Crystal & Case & Functional & Remark & Thermodynamic energy threshold E_thr at 0 K [eV] \\
\hline
electron-induced cleavage of a free MnCl(CO)2 molecule into neutral MnCl(CO), the CO⁺ fragment ion and 2 outgoing electrons & - & PBE0-D3(BJ)//ωB97X-D3(BJ) & not checked against measurements & 14.70 \\
reaction SbFBr(g) + e⁻ → SbBr⁺(g) + F(g) + 2e⁻ & - & B2GP-PLYP-D3(BJ)//ωB97X-D3(BJ) & not checked against measurements & 12.46 \\
dissociative attachment process e + C5F12 → F⁻ + CF3CF2CF2CF2CF2 in the gas phase & parent molecule: perfluoropentane & ωB97M-V//ωB97X-D3(BJ) & not checked against measurements & 1.98 \\
the gas-phase ion-pair formation e⁻ + NbOCl2 → NbOCl⁺ + Cl⁻ + e⁻ & - & ωB97M-V//ωB97X-D3(BJ) & not checked against measurements & 9.12 \\
gas-phase dissociative ionization e⁻ + S(OH)(OEt) → S(OEt) + OH⁺ + 2 e⁻ & - & PBE0-D3(BJ)//ωB97X-D3(BJ) & not checked against measurements & 15.99 \\
gas-phase dissociative electron attachment e⁻ + WOCl4(SMe2) → WOCl3(SMe2) + Cl⁻ & - & PBE0-D3(BJ)//ωB97X-D3(BJ) & not checked against measurements & -1.13 \\
gas-phase dissociative ionization e⁻ + ZnMe2(NMe3) → ZnMe(NMe3) + CH3⁺ + 2 e⁻ & - & r2SCAN-D4//ωB97X-D3(BJ) & not checked against measurements & 13.08 \\
gas-phase dissociative ionization e⁻ + Rh(iPr-amd)(CO)2 → Rh(CO)2⁺ + iPr-amd + 2 e⁻ & iPr-amd: N,N'-diisopropylacetamidinato & ωB97M-V//ωB97X-D3(BJ) & not checked against measurements; a ground state's spin is unsure & 11.61 \\
gas-phase dissociative ionization e⁻ + HfCl3(OiPr) → HfCl2(OiPr)⁺ + Cl + 2 e⁻ & - & PBE0-D3(BJ)//ωB97X-D3(BJ) & not checked against measurements & 12.20 \\
electron-impact ion-pair formation from gas-phase SiH(CF3) yielding SiH⁺ and CF3⁻ & - & CCSD(T)//ωB97X-D3(BJ) & not checked against measurements & 9.20 \\
B(OH2) + H⁺ + 2e⁻ channel in the electron ionization of gas-phase BH(OH2) & - & r2SCAN-D4//ωB97X-D3(BJ) & not checked against measurements; a structure keeps a stray imaginary mode; the neutral has a lower form & 17.06 \\
gas-phase dissociative attachment (e + Zr(SH)4 → SH⁻ + Zr(SH)3) & - & PBE0-D3(BJ)//ωB97X-D3(BJ) & not checked against measurements & 1.60 \\
the gas-phase dissociative ionization e⁻ + SiMe2(NiPr2) → SiMe(NiPr2)⁺ + CH3 + 2 e⁻ & - & ωB97M-V//ωB97X-D3(BJ) & not checked against measurements & 9.22 \\
gas-phase dissociative ionization e⁻ + Si(OH)(OMe)3 → Si(OMe)3⁺ + OH + 2 e⁻ & - & ωB97M-V//ωB97X-D3(BJ) & not checked against measurements & 11.89 \\
gas-phase dissociative ionization e⁻ + TeMeBr → TeBr⁺ + CH3 + 2 e⁻ & - & r2SCAN-D4//ωB97X-D3(BJ) & not checked against measurements & 10.59 \\
the gas-phase dissociative ionization e⁻ + RuH2(CO) → RuH(CO) + H⁺ + 2 e⁻ & - & B2GP-PLYP-D3(BJ)//ωB97X-D3(BJ) & not checked against measurements & 16.45 \\